[r2SCAN] ordered FeAsTe₀.₅Se₀.₅ [P1̄, #2]: formation energy = -0.18 eV per atom
[PET-OMat-S (machine-learned potential)] Al₄Np [Imma, #74] (remark: not the ground state): formation energy = -0.11 eV per atom